DFT results

Q: What does r2SCAN meta-GGA give for rhombohedral AlC₂N [R3m] (temperature: 300, grain: 20)?
A: The lattice contribution to the thermal conductivity at 300 K, maximized over direction (Boltzmann equation, r2SCAN functional) is 128.54 W m-1 K-1, the isotope-pure κ_ph at T = 300 K, averaged over directions (BTE, r2SCAN) is 122.17 W m-1 K-1, the r2SCAN BTE 4ph share of heat-carrying phonon scattering at T = 300 K is 1.7 %, the phonon mean free path at which the normalized cumulative κ_L reaches 0.5 (BTE with r2SCAN, T = 300 K) is 79.6 nm, the r2SCAN-BTE κ_l ∥ a at 300 K is 128.54 W m-1 K-1 and the BTE-calculated b-direction phonon thermal conductivity κ_ph at 300 K in r2SCAN is 128.54 W m-1 K-1.